Relaxed structures from a DFT study of the reaction O-Ge(OEt)3* + Sb(SiMe3)3 → O-Ge(OEt)2(Sb(SiMe3)2)* + SiMe3(OEt) (ligand swap with a co-reactant; following O-H* + Ge(OEt)4 → O-Ge(OEt)3* + EtOH; the grafted Ge is bonded to one O of the surface) on α-cristobalite SiO2(101) with 4.9 single silanols per nm²

They can include metastable forms and reference structures, such as a clean host or a free molecule. Learned potentials proposed many of the starting structures, and made any amorphous part.

A molecule (C8GeH20O4), relaxed in r2SCAN+rVV10:
33
C8GeH20O4
Ge 0.003 -0.004 0.002
C -2.289 -1.679 -1.742
C -1.416 -2.277 -0.66
O -0.129 -1.65 -0.594
H -2.504 -0.628 -1.535
H -1.793 -1.741 -2.712
H -3.238 -2.215 -1.801
H -1.912 -2.213 0.314
H -1.214 -3.331 -0.867
C 0.736 0.681 -3.179
C 0.558 1.713 -2.087
O -0.399 1.3 -1.104
H 1.43 1.048 -3.938
H -0.219 0.462 -3.659
H 1.137 -0.251 -2.775
H 1.516 1.932 -1.605
H 0.166 2.646 -2.499
C 2.016 -1.124 2.414
C 2.436 -0.861 0.984
O 1.699 0.218 0.395
H 0.971 -1.44 2.463
H 2.13 -0.223 3.019
H 2.631 -1.915 2.849
H 3.484 -0.555 0.94
H 2.321 -1.764 0.376
C -0.467 2.14 2.498
C -1.576 1.408 1.772
O -1.161 0.116 1.312
H -0.1 1.546 3.336
H -0.832 3.095 2.881
H 0.372 2.342 1.828
H -2.417 1.22 2.443
H -1.941 2.003 0.929

A slab (C6GeH30O67Si32), relaxed in r2SCAN+rVV10 with the first 40 atoms held:
136
Lattice="12.8567 0 0 -2.0524 12.6918 0 0 0 25" pbc="T T F"
H 7.08 2.814 6
H 3.353 5.987 6
H -0.375 9.16 6
H 8.755 12.333 6
H 1.73 0.184 6.474
H 10.859 3.357 6.474
H 7.132 6.53 6.474
H 3.405 9.703 6.474
O 5.86 1.102 7.332
O 2.133 4.275 7.332
O 11.262 7.448 7.332
O 7.535 10.621 7.332
Si 6.589 2.542 7.355
Si 2.862 5.715 7.355
Si -0.866 8.888 7.355
Si 8.264 12.061 7.355
Si 2.254 0.295 7.843
O 9.267 0.518 7.774
Si 11.383 3.467 7.843
O 5.539 3.691 7.774
Si 7.656 6.64 7.843
O 1.812 6.864 7.774
Si 3.929 9.813 7.843
O 10.941 10.037 7.774
O 0 2.816 7.898
O 9.129 5.989 7.898
O 5.402 9.162 7.898
O 1.675 12.335 7.898
Si 5.232 0.017 8.345
O 2.383 1.84 8.29
Si 1.505 3.19 8.345
O 11.512 5.013 8.29
Si 10.634 6.363 8.345
O 7.785 8.186 8.29
Si 6.907 9.536 8.345
O 4.058 11.358 8.29
O 7.806 2.577 8.414
O 4.078 5.75 8.414
O 0.351 8.923 8.414
O 9.481 12.096 8.414
Si 9.109 1.721 8.849
Si 5.378 4.889 8.847
Si 10.774 11.237 8.848
O 10.408 2.679 8.864
O 6.678 5.848 8.864
Si 1.652 8.067 8.859
O 2.954 9.021 8.862
O -0.774 12.187 8.867
O 5.24 0.649 9.829
O 1.54 3.83 9.824
O 10.68 7.011 9.819
O 6.905 10.172 9.831
O 5.192 4.271 10.328
O 10.511 10.66 10.332
O 8.945 1.154 10.353
O 1.484 7.52 10.374
O 0.136 2.131 11.243
O 9.212 5.34 11.201
Si 4.595 0.403 11.287
Si 0.892 3.563 11.271
Si 10.004 6.752 11.252
O 5.471 8.542 11.302
Si 6.273 9.948 11.297
O 1.783 11.667 11.278
O 3.578 1.608 11.64
O -0.148 4.754 11.609
O 8.981 7.951 11.59
O 5.281 11.164 11.671
Si 11.066 10.826 11.842
Si 9.447 1.377 11.876
Si 5.686 4.502 11.85
Si 1.943 7.705 11.921
O -0.321 10.178 11.928
O 10.91 0.755 12.133
O 7.165 3.901 12.102
O 9.567 2.945 12.25
O 5.802 6.076 12.167
O 3.416 7.097 12.179
O -1.645 12.382 12.25
Si 8.705 4.304 12.343
O 5.785 0.463 12.384
Si 12.469 1.087 12.375
O 2.049 3.603 12.399
O 11.155 6.747 12.39
Si 4.976 7.443 12.39
O 2.033 9.256 12.368
O 7.464 9.954 12.393
Si 1.169 10.629 12.371
Si -0.378 5.885 12.746
Si 8.767 9.068 12.743
O 8.389 0.627 12.837
Si 3.369 2.743 12.781
O 4.657 3.732 12.831
O 0.889 6.883 12.841
O 10.055 10.041 12.839
Si 5.062 12.325 12.776
O -0.146 1.755 13.843
O 8.914 5.005 13.806
O 1.158 11.374 13.794
O 5.242 7.989 13.895
H 9.821 4.97 14.142
H 6.168 8.112 14.147
H 0.756 1.687 14.186
O 3.035 2.098 14.225
O -0.728 5.165 14.168
O 8.418 8.324 14.153
O 4.857 11.661 14.234
H 6.652 2.568 14.294
H -0.358 4.287 14.313
H 8.733 7.418 14.251
H 3.665 1.47 14.626
H 1.629 11.058 14.594
H 3.672 9.199 15.039
H 1.207 8.742 15.166
C 6.915 2.466 15.347
H 7.733 1.746 15.435
O 5.101 0.837 15.623
H 7.285 3.431 15.698
H 6.266 9.937 15.728
Ge 3.959 12.028 15.694
C 3.098 9.432 15.937
O 2.69 10.827 15.902
H 6.819 12.365 15.902
H 2.142 7.524 16.029
C 1.859 8.578 16.026
H 4.925 2.794 16.106
C 5.712 2.039 16.153
H 7.854 10.175 16.449
C 6.785 10.33 16.604
H 3.743 9.282 16.808
C 6.487 11.8 16.78
H 1.298 8.793 16.936
O 5.085 12.037 17.025
H 5.971 1.874 17.202
H 6.475 9.764 17.483
H 6.999 12.205 17.655

A slab (C6GeH30O67Si32), relaxed in r2SCAN+rVV10 with the first 40 atoms held:
136
Lattice="12.8567 0 0 -2.0524 12.6918 0 0 0 25" pbc="T T F"
H 7.08 2.814 6
H 3.353 5.987 6
H -0.375 9.16 6
H 8.755 12.333 6
H 1.73 0.184 6.474
H 10.859 3.357 6.474
H 7.132 6.53 6.474
H 3.405 9.703 6.474
O 5.86 1.102 7.332
O 2.133 4.275 7.332
O 11.262 7.448 7.332
O 7.535 10.621 7.332
Si 6.589 2.542 7.355
Si 2.862 5.715 7.355
Si -0.866 8.888 7.355
Si 8.264 12.061 7.355
Si 2.254 0.295 7.843
O 9.267 0.518 7.774
Si 11.383 3.467 7.843
O 5.539 3.691 7.774
Si 7.656 6.64 7.843
O 1.812 6.864 7.774
Si 3.929 9.813 7.843
O 10.941 10.037 7.774
O 0 2.816 7.898
O 9.129 5.989 7.898
O 5.402 9.162 7.898
O 1.675 12.335 7.898
Si 5.232 0.017 8.345
O 2.383 1.84 8.29
Si 1.505 3.19 8.345
O 11.512 5.013 8.29
Si 10.634 6.363 8.345
O 7.785 8.186 8.29
Si 6.907 9.536 8.345
O 4.058 11.358 8.29
O 7.806 2.577 8.414
O 4.078 5.75 8.414
O 0.351 8.923 8.414
O 9.481 12.096 8.414
Si 9.111 1.722 8.849
Si 10.774 11.238 8.846
O 10.408 2.681 8.862
Si 5.378 4.891 8.853
O 6.679 5.847 8.863
Si 1.651 8.066 8.853
O 2.953 9.021 8.864
O -0.773 12.186 8.867
O 1.532 3.847 9.812
O 10.677 7.01 9.82
O 6.919 10.164 9.831
O 5.239 0.616 9.85
O 5.193 4.303 10.348
O 10.506 10.663 10.33
O 8.961 1.155 10.351
O 1.464 7.501 10.357
O 0.157 2.119 11.225
O 9.189 5.349 11.198
Si 4.619 0.385 11.325
Si 0.883 3.567 11.253
Si 9.994 6.752 11.251
O 5.463 8.535 11.288
Si 6.271 9.941 11.289
O 1.755 11.671 11.33
O -0.18 4.735 11.599
O 8.981 7.957 11.59
O 5.288 11.166 11.639
O 3.62 1.607 11.682
Si 11.043 10.826 11.843
Si 9.449 1.393 11.878
Si 5.68 4.525 11.878
Si 1.927 7.678 11.898
O -0.351 10.158 11.944
O 10.917 0.779 12.15
O 7.153 3.911 12.123
O 3.402 7.076 12.145
O 9.567 2.964 12.24
O 5.797 6.096 12.225
Si 8.694 4.314 12.347
O 2.017 9.234 12.335
O -1.647 12.38 12.257
O 5.784 0.372 12.446
Si 12.479 1.097 12.373
O 2.053 3.63 12.36
O 11.143 6.736 12.391
Si 4.95 7.461 12.391
O 7.447 9.935 12.399
Si 1.144 10.591 12.367
Si -0.395 5.866 12.738
O 8.382 0.655 12.825
Si 3.359 2.771 12.783
O 0.877 6.859 12.822
Si 8.755 9.062 12.754
O 10.031 10.055 12.843
Si 5.111 12.284 12.807
O 4.642 3.758 12.853
O -0.105 1.78 13.83
O 8.909 5.021 13.807
O 1.107 11.246 13.842
O 5.131 8.068 13.887
H 0.826 1.806 14.107
H 9.813 4.979 14.149
O 2.941 2.157 14.221
O -0.727 5.146 14.164
H 8.684 7.386 14.231
H 6.035 8.251 14.172
O 8.439 8.317 14.166
H -0.388 4.251 14.286
O 5.109 11.658 14.286
H 4.518 10.949 14.586
H 3.537 1.504 14.657
H 2.661 7.768 14.753
H -1.316 11.477 14.828
H 6.559 1.846 14.872
O 4.451 0.336 15.426
Ge 1.822 11.365 15.42
H 1.185 8.432 15.49
O 3.182 10.288 15.634
H 5.34 2.829 15.699
C 2.189 8.05 15.691
C 6.082 2.04 15.833
C -1.615 11.432 15.875
H 10.362 12.067 15.997
H 10.966 10.404 16.112
H 2.083 7.152 16.304
C 5.45 0.782 16.375
C 3.032 9.073 16.41
H 1.831 0.255 16.54
H 6.844 2.4 16.526
H 4.146 12.688 16.495
H 4.049 8.707 16.554
O 0.664 11.057 16.685
C -0.498 11.911 16.774
H 4.962 0.963 17.338
H 2.607 9.328 17.384
H -0.797 11.881 17.824

A slab (C6GeH30O67Si32), relaxed in r2SCAN+rVV10 with the first 40 atoms held:
136
Lattice="12.8567 0 0 -2.0524 12.6918 0 0 0 25" pbc="T T F"
H 7.08 2.814 6
H 3.353 5.987 6
H -0.375 9.16 6
H 8.755 12.333 6
H 1.73 0.184 6.474
H 10.859 3.357 6.474
H 7.132 6.53 6.474
H 3.405 9.703 6.474
O 5.86 1.102 7.332
O 2.133 4.275 7.332
O 11.262 7.448 7.332
O 7.535 10.621 7.332
Si 6.589 2.542 7.355
Si 2.862 5.715 7.355
Si -0.866 8.888 7.355
Si 8.264 12.061 7.355
Si 2.254 0.295 7.843
O 9.267 0.518 7.774
Si 11.383 3.467 7.843
O 5.539 3.691 7.774
Si 7.656 6.64 7.843
O 1.812 6.864 7.774
Si 3.929 9.813 7.843
O 10.941 10.037 7.774
O 0 2.816 7.898
O 9.129 5.989 7.898
O 5.402 9.162 7.898
O 1.675 12.335 7.898
Si 5.232 0.017 8.345
O 2.383 1.84 8.29
Si 1.505 3.19 8.345
O 11.512 5.013 8.29
Si 10.634 6.363 8.345
O 7.785 8.186 8.29
Si 6.907 9.536 8.345
O 4.058 11.358 8.29
O 7.806 2.577 8.414
O 4.078 5.75 8.414
O 0.351 8.923 8.414
O 9.481 12.096 8.414
Si 9.11 1.722 8.848
Si 10.773 11.238 8.847
O 10.408 2.681 8.862
Si 5.378 4.891 8.853
O 6.679 5.847 8.863
Si 1.651 8.066 8.853
O 2.953 9.021 8.864
O -0.773 12.185 8.867
O 5.244 0.617 9.85
O 1.534 3.845 9.813
O 10.678 7.01 9.82
O 6.919 10.167 9.83
O 8.957 1.154 10.35
O 5.193 4.301 10.347
O 10.499 10.669 10.333
O 1.466 7.498 10.356
O 0.164 2.11 11.222
O 9.197 5.344 11.199
Si 4.623 0.38 11.324
Si 0.888 3.559 11.255
Si 10 6.748 11.253
O 5.476 8.53 11.287
Si 6.277 9.939 11.29
O 1.762 11.665 11.318
O -0.176 4.725 11.604
O 8.987 7.953 11.595
O 5.289 11.159 11.648
O 3.622 1.599 11.682
Si 11.045 10.825 11.844
Si 9.449 1.387 11.875
Si 5.684 4.52 11.876
Si 1.932 7.674 11.897
O -0.349 10.154 11.924
O 10.918 0.77 12.136
O 7.158 3.906 12.117
O 3.41 7.076 12.141
O 9.571 2.957 12.24
O 5.802 6.09 12.225
Si 8.699 4.308 12.346
O 2.018 9.23 12.334
O -1.645 12.375 12.271
O 5.784 0.366 12.448
Si 12.478 1.092 12.369
O 2.058 3.622 12.362
O 11.151 6.732 12.391
Si 4.958 7.457 12.39
O 7.459 9.938 12.395
Si 1.144 10.587 12.353
Si -0.388 5.86 12.74
O 8.384 0.649 12.825
Si 3.366 2.763 12.784
O 0.886 6.851 12.821
Si 8.761 9.059 12.756
Si 5.112 12.28 12.813
O 4.649 3.75 12.851
O 10.042 10.047 12.85
O -0.123 1.784 13.826
O 8.911 5.014 13.806
O 1.097 11.247 13.824
O 5.141 8.064 13.886
H 0.803 1.804 14.116
O 2.953 2.151 14.223
H 9.814 4.97 14.152
O -0.722 5.145 14.168
H 8.685 7.388 14.237
H 6.046 8.248 14.17
O 8.435 8.317 14.167
H -0.386 4.25 14.291
O 5.108 11.661 14.294
H 4.503 10.967 14.604
H 3.538 1.491 14.661
H 2.719 7.767 14.73
H 6.532 1.797 14.929
H -1.057 11.1 15.301
Ge 1.784 11.33 15.416
O 4.407 0.303 15.47
H 1.223 8.379 15.474
O 3.173 10.293 15.649
C 2.238 8.025 15.671
H 5.315 2.787 15.754
C 6.051 1.992 15.888
H 1.644 0.716 16.109
H 2.159 7.117 16.273
C -0.799 11.297 16.346
C 5.407 0.737 16.423
C 3.049 9.062 16.404
H -0.032 0.319 16.491
H 4.075 8.722 16.548
H 4.097 12.637 16.544
H 6.811 2.345 16.587
O 0.571 10.915 16.597
C 1.006 0.054 16.7
H -1.401 10.633 16.968
H 4.916 0.919 17.385
H 2.614 9.292 17.38
H 1.213 0.235 17.755

A slab (C6GeH30O67Si32), relaxed in r2SCAN+rVV10 with the first 40 atoms held:
136
Lattice="12.8567 0 0 -2.0524 12.6918 0 0 0 25" pbc="T T F"
H 7.08 2.814 6
H 3.353 5.987 6
H -0.375 9.16 6
H 8.755 12.333 6
H 1.73 0.184 6.474
H 10.859 3.357 6.474
H 7.132 6.53 6.474
H 3.405 9.703 6.474
O 5.86 1.102 7.332
O 2.133 4.275 7.332
O 11.262 7.448 7.332
O 7.535 10.621 7.332
Si 6.589 2.542 7.355
Si 2.862 5.715 7.355
Si -0.866 8.888 7.355
Si 8.264 12.061 7.355
Si 2.254 0.294 7.843
O 9.266 0.518 7.774
Si 11.383 3.467 7.843
O 5.539 3.691 7.774
Si 7.656 6.64 7.843
O 1.812 6.864 7.774
Si 3.929 9.813 7.843
O 10.942 10.037 7.774
O 0 2.816 7.898
O 9.129 5.989 7.898
O 5.402 9.162 7.898
O 1.675 12.335 7.898
Si 5.232 0.017 8.345
O 2.383 1.84 8.29
Si 1.505 3.19 8.345
O 11.512 5.013 8.29
Si 10.634 6.363 8.345
O 7.785 8.186 8.29
Si 6.907 9.536 8.345
O 4.058 11.358 8.29
O 7.806 2.577 8.414
O 4.078 5.75 8.414
O 0.351 8.923 8.414
O 9.48 12.096 8.414
Si 10.771 11.237 8.845
Si 9.109 1.72 8.851
O 10.408 2.679 8.862
Si 5.378 4.89 8.852
O 6.679 5.847 8.864
Si 1.651 8.066 8.857
O 2.953 9.021 8.864
O -0.774 12.183 8.868
O 5.251 0.628 9.845
O 1.532 3.837 9.818
O 10.678 7.009 9.821
O 6.923 10.177 9.825
O 5.192 4.292 10.342
O 10.482 10.658 10.323
O 8.954 1.148 10.351
O 1.477 7.514 10.369
O 0.156 2.115 11.241
O 9.226 5.328 11.21
Si 4.626 0.374 11.313
Si 0.895 3.556 11.267
Si 10.013 6.741 11.259
O 5.505 8.516 11.267
Si 6.287 9.935 11.284
O 1.775 11.653 11.276
O -0.152 4.735 11.622
O 8.989 7.935 11.608
O 3.618 1.583 11.682
O 5.284 11.139 11.653
Si 11.049 10.812 11.825
Si 9.449 1.366 11.878
Si 5.694 4.505 11.867
Si 1.949 7.69 11.91
O -0.343 10.141 11.871
O 10.918 0.746 12.132
O 7.171 3.896 12.098
O 5.809 6.075 12.215
O 3.429 7.1 12.151
O -1.637 12.362 12.244
O 9.576 2.934 12.25
Si 8.711 4.29 12.348
Si 1.136 10.598 12.322
O 5.783 0.355 12.443
Si 12.477 1.073 12.37
O 2.07 3.607 12.37
O 11.172 6.744 12.389
Si 4.987 7.453 12.378
O 2.02 9.245 12.361
O 7.474 9.943 12.383
O 8.385 0.621 12.827
Si 3.378 2.747 12.788
O 4.665 3.731 12.844
Si -0.37 5.876 12.751
O 0.909 6.863 12.838
Si 8.769 9.058 12.754
O 10.06 10.033 12.843
Si 5.104 12.262 12.815
O -0.124 1.731 13.841
O 8.911 4.99 13.812
O 1.047 11.309 13.767
O 5.207 8.066 13.866
H 0.801 1.752 14.129
H 6.118 8.233 14.143
O 2.98 2.141 14.233
H 9.809 4.937 14.168
O -0.718 5.179 14.184
O 8.422 8.335 14.172
H 8.711 7.422 14.278
O 5.074 11.637 14.295
H -0.32 4.319 14.36
H 4.462 10.933 14.568
H 3.568 1.489 14.673
H 6.531 1.801 15.12
H -1.132 11.263 15.222
H 3.493 8.225 15.349
Ge 1.724 11.319 15.368
O 4.408 0.262 15.494
H 1.758 8.555 15.459
O 3.056 10.2 15.54
C 2.74 8.817 15.865
H 5.286 2.714 15.993
C 6.028 1.918 16.081
H 1.665 0.782 16.177
C -0.87 11.37 16.28
C 5.385 0.62 16.5
O 0.474 10.895 16.508
H -0.017 0.434 16.581
H 4.078 12.517 16.571
C 1.013 0.109 16.739
H 6.769 2.221 16.822
H -1.512 10.697 16.851
C 2.785 8.605 17.358
H 4.874 0.719 17.464
H 2.611 7.552 17.588
H 1.254 0.204 17.798
H 3.764 8.884 17.751
H 2.019 9.198 17.859

A slab (C6GeH30O67Si32), relaxed in r2SCAN+rVV10 with the first 40 atoms held:
136
Lattice="12.8567 0 0 -2.0524 12.6918 0 0 0 30" pbc="T T F"
H 7.08 2.814 6
H 3.353 5.987 6
H -0.375 9.16 6
H 8.755 12.333 6
H 1.73 0.184 6.474
H 10.859 3.357 6.474
H 7.132 6.53 6.474
H 3.405 9.703 6.474
O 5.86 1.102 7.332
O 2.133 4.275 7.332
O 11.262 7.448 7.332
O 7.535 10.621 7.332
Si 6.589 2.542 7.355
Si 2.862 5.715 7.355
Si -0.866 8.888 7.355
Si 8.264 12.061 7.355
Si 2.254 0.295 7.843
O 9.267 0.518 7.774
Si 11.383 3.467 7.843
O 5.539 3.691 7.774
Si 7.656 6.64 7.843
O 1.812 6.864 7.774
Si 3.929 9.813 7.843
O 10.941 10.037 7.774
O 0 2.816 7.898
O 9.129 5.989 7.898
O 5.402 9.162 7.898
O 1.675 12.335 7.898
Si 5.232 0.017 8.345
O 2.383 1.84 8.29
Si 1.505 3.19 8.345
O 11.512 5.013 8.29
Si 10.634 6.363 8.345
O 7.785 8.186 8.29
Si 6.907 9.536 8.345
O 4.058 11.358 8.29
O 7.806 2.577 8.414
O 4.078 5.75 8.414
O 0.351 8.923 8.414
O 9.481 12.096 8.414
Si 9.108 1.721 8.849
Si 5.377 4.889 8.848
Si 10.774 11.237 8.848
O 10.408 2.679 8.863
O 6.678 5.847 8.864
Si 1.652 8.067 8.859
O 2.954 9.021 8.862
O -0.775 12.187 8.866
O 5.241 0.65 9.829
O 1.539 3.829 9.824
O 10.679 7.011 9.82
O 6.905 10.172 9.831
O 5.192 4.273 10.329
O 10.511 10.657 10.331
O 8.946 1.152 10.352
O 1.483 7.519 10.374
O 0.136 2.131 11.245
O 9.216 5.337 11.203
Si 4.597 0.401 11.286
Si 0.893 3.563 11.273
Si 10.006 6.75 11.254
O 5.479 8.537 11.301
Si 6.276 9.946 11.298
O 1.785 11.665 11.272
O 3.579 1.605 11.64
O -0.145 4.755 11.612
O 8.982 7.947 11.594
O 5.281 11.159 11.673
Si 11.069 10.823 11.84
Si 9.449 1.374 11.876
Si 5.688 4.5 11.851
Si 1.946 7.705 11.919
O -0.318 10.174 11.923
O 10.912 0.751 12.132
O 7.167 3.898 12.097
O 5.804 6.073 12.174
O 3.418 7.094 12.172
O -1.641 12.38 12.244
O 9.569 2.941 12.25
Si 8.706 4.3 12.343
O 5.786 0.458 12.384
Si 12.471 1.083 12.375
O 2.052 3.6 12.399
O 11.158 6.746 12.391
Si 4.977 7.441 12.39
O 2.037 9.256 12.366
O 7.468 9.955 12.392
Si 1.171 10.628 12.367
Si -0.375 5.886 12.748
Si 8.77 9.069 12.745
O 8.391 0.622 12.836
Si 3.371 2.74 12.782
O 4.66 3.727 12.831
O 0.893 6.884 12.841
O 10.06 10.039 12.838
Si 5.063 12.321 12.777
O -0.144 1.745 13.845
O 8.912 5 13.807
O 1.159 11.375 13.788
O 5.235 7.991 13.895
H 9.817 4.961 14.147
H 0.759 1.677 14.187
O 3.037 2.095 14.226
O -0.724 5.171 14.172
H 6.159 8.118 14.151
O 8.421 8.33 14.157
O 4.86 11.658 14.236
H 6.671 2.57 14.298
H -0.342 4.3 14.328
H 8.738 7.425 14.262
H 3.67 1.471 14.628
H 1.627 11.06 14.59
H 3.663 9.188 15.059
H 1.196 8.745 15.179
H 7.738 1.736 15.443
C 6.925 2.462 15.352
O 5.103 0.84 15.613
H 7.3 3.423 15.71
H 6.257 9.926 15.747
Ge 3.958 12.028 15.692
O 2.685 10.832 15.899
H 6.819 12.351 15.913
C 1.841 8.59 16.045
C 3.086 9.435 15.952
C 5.714 2.04 16.148
H 4.931 2.798 16.094
H 2.117 7.534 16.066
H 7.84 10.158 16.483
C 6.77 10.32 16.626
H 3.726 9.292 16.828
C 6.479 11.793 16.792
H 1.276 8.823 16.948
O 5.078 12.039 17.029
H 5.964 1.875 17.199
H 6.447 9.761 17.506
H 6.989 12.2 17.668

A slab (C15GeH57O67SbSi35), relaxed in r2SCAN+rVV10 with the first 40 atoms held:
176
Lattice="12.8567 0 0 -2.0524 12.6918 0 0 0 30" pbc="T T F"
H 7.08 2.814 6
H 3.353 5.987 6
H -0.375 9.16 6
H 8.755 12.333 6
H 1.73 0.184 6.474
H 10.859 3.357 6.474
H 7.132 6.53 6.474
H 3.405 9.703 6.474
O 5.86 1.102 7.332
O 2.133 4.275 7.332
O 11.262 7.448 7.332
O 7.535 10.621 7.332
Si 6.589 2.542 7.355
Si 2.862 5.715 7.355
Si -0.866 8.888 7.355
Si 8.264 12.061 7.355
Si 2.254 0.295 7.843
O 9.267 0.518 7.774
Si 11.383 3.467 7.843
O 5.539 3.691 7.774
Si 7.656 6.64 7.843
O 1.812 6.864 7.774
Si 3.929 9.813 7.843
O 10.941 10.037 7.774
O 0 2.816 7.898
O 9.129 5.989 7.898
O 5.402 9.162 7.898
O 1.675 12.335 7.898
Si 5.232 0.017 8.345
O 2.383 1.84 8.29
Si 1.505 3.19 8.345
O 11.512 5.013 8.29
Si 10.634 6.363 8.345
O 7.785 8.186 8.29
Si 6.907 9.536 8.345
O 4.058 11.358 8.29
O 7.806 2.577 8.414
O 4.078 5.75 8.414
O 0.351 8.923 8.414
O 9.481 12.096 8.414
Si 5.378 4.89 8.847
Si 10.774 11.238 8.846
Si 9.108 1.72 8.851
O 10.408 2.678 8.863
O 6.678 5.848 8.864
Si 1.652 8.067 8.86
O 2.954 9.021 8.863
O -0.773 12.186 8.867
O 5.25 0.641 9.831
O 1.537 3.833 9.82
O 10.676 7.007 9.822
O 6.903 10.174 9.831
O 5.199 4.271 10.328
O 10.5 10.669 10.329
O 8.942 1.152 10.356
O 1.487 7.518 10.375
O 0.157 2.116 11.244
O 9.238 5.314 11.21
Si 4.608 0.401 11.292
Si 0.901 3.556 11.271
Si 10.013 6.735 11.26
O 5.487 8.529 11.296
Si 6.28 9.939 11.3
O 1.8 11.663 11.294
O 3.592 1.609 11.628
O -0.149 4.739 11.61
O 8.976 7.918 11.61
O 5.279 11.142 11.694
Si 5.699 4.496 11.849
Si 11.071 10.819 11.833
Si 9.455 1.358 11.879
Si 1.95 7.698 11.92
O -0.315 10.17 11.886
O 10.923 0.739 12.115
O 7.178 3.893 12.096
O 5.815 6.069 12.172
O 3.426 7.095 12.174
O 9.574 2.921 12.269
O -1.638 12.369 12.27
O 5.799 0.46 12.389
Si 12.478 1.078 12.377
O 2.07 3.614 12.382
Si 8.718 4.285 12.351
O 11.169 6.739 12.393
Si 4.987 7.435 12.387
O 2.032 9.249 12.373
O 7.478 9.945 12.389
Si 1.163 10.619 12.367
Si -0.368 5.871 12.747
Si 8.776 9.056 12.747
O 8.406 0.596 12.843
Si 3.38 2.743 12.771
O 4.672 3.726 12.829
O 0.902 6.866 12.839
O 10.074 10.013 12.825
Si 5.066 12.31 12.793
O -0.166 1.773 13.837
O 8.922 4.986 13.815
O 1.098 11.344 13.799
O 5.251 7.987 13.892
H 6.177 8.115 14.143
O 3.029 2.105 14.204
H 9.824 4.932 14.163
O -0.713 5.147 14.169
O 8.432 8.337 14.173
H 0.7 1.661 14.261
H 6.668 2.488 14.258
H -0.347 4.264 14.301
H 8.743 7.43 14.279
O 4.844 11.658 14.257
H 3.622 1.468 14.644
H 1.591 11.046 14.594
H 3.643 9.219 14.941
H 10.757 11.654 14.969
H 1.174 8.704 15.147
C 6.906 2.418 15.319
H 7.715 1.693 15.452
H 9.281 12.443 15.515
O 5.059 0.825 15.619
H 7.282 3.39 15.645
H 9.473 10.685 15.682
C 9.991 11.646 15.747
Ge 3.908 12.014 15.698
H 11.165 2.635 15.768
H 2.204 7.465 15.861
C 3.086 9.406 15.86
H 6.075 9.793 15.879
O 2.647 10.795 15.881
H 4.903 2.799 16.027
C 1.882 8.504 15.955
H 6.791 12.176 15.989
C 5.68 2.037 16.114
H 0.487 4.878 16.608
H 3.758 9.245 16.709
H 7.625 9.931 16.702
C 10.872 2.711 16.818
C 6.566 10.182 16.774
H 10.151 3.529 16.917
H 1.367 8.625 16.908
H -0.011 10.546 16.946
C 6.382 11.678 16.875
H 10.357 1.783 17.079
O 5 12.035 17.057
H 5.92 1.909 17.174
Sb 1.351 1.36 17.273
Si 10.807 11.869 17.417
H -1.322 9.502 17.511
C 0.167 4.738 17.642
H 6.148 9.684 17.651
C -0.83 10.467 17.664
H 6.892 12.075 17.753
Si 12.35 3.013 17.942
H -0.596 5.492 17.858
H 1.028 4.937 18.285
H 4.788 0.49 18.457
H -0.397 10.469 18.667
H 8.818 12.646 18.707
H 8.967 10.886 18.761
H 1.753 11.757 18.761
C 9.53 11.824 18.794
C 4.102 0.032 19.171
H 3.791 3.311 19.193
Si 2.62 1.135 19.498
C 11.784 2.916 19.731
H 10.001 11.9 19.775
H 10.979 3.637 19.902
H 11.409 1.925 19.992
C 3.218 2.844 19.997
H 2.605 12.543 20.097
H 2.385 3.507 20.24
H -0.259 3.159 20.418
H -0.679 12.048 20.717
C 1.639 0.395 20.918
H 3.863 2.781 20.879
H 0.719 0.946 21.118
H 2.248 0.41 21.827
